DFT results

r2SCAN gives Fe6As2P (space group Amm2) a net moment of 0.00 μB/atom.